Computed values

Crystal; Functional; Remark; ΔG_ads (harmonic approximation, 200 °C, 10 Pa) [eV]; ΔG_ads (harmonic approximation, 300 °C, 10 Pa) [eV]; ΔG_ads (harmonic approximation, 400 °C, 10 Pa) [eV]
BF3 adsorbed on Rh(100); rev-vdW-DF2; this method missed its lab check on binding energies; 0.83; 1.03; 1.22
Al(N(CH3)2)I2 adsorbed on Al/Cu-terminated θ-CuAl2(101); RPBE//rev-vdW-DF2; the same calculation in rev-vdW-DF2 missed its lab check on binding energies; 0.52; 0.81; 1.10
CH3CH(CH3)NC(CH3)NC(CH3)CH3 adsorbed on Al-terminated NiAl(100); rev-vdW-DF2; this method missed its lab check on binding energies; -1.95; -1.62; -1.30
AlBr₂Cl adsorbate on D0₂₃-type ZrAl₃(110), Al termination; rev-vdW-DF2; this method missed its lab check on binding energies; -0.99; -0.73; -0.47
AlHI2 adsorbed on Al/Cu-terminated η2-CuAl(001) (axes b < c < a); RPBE//rev-vdW-DF2; the same calculation in rev-vdW-DF2 missed its lab check on binding energies; -0.12; 0.15; 0.42